DFT results

A neutral vanadium antisite on the titanium site (site 4 of 4) in ZrTi₄VN₆ (space group P1) (36-atom cell) was studied in HSEsol, where its density of states within about 0.4 eV of the Fermi energy equals 0.283 states/eV per atom. Within LDA, the neutral point defect V(B) in Zr₂BTe (space group P6₃/mmc) (32-atom cell) is found to have a density of states within about 0.4 eV of the Fermi energy of 0.454 states/eV per atom.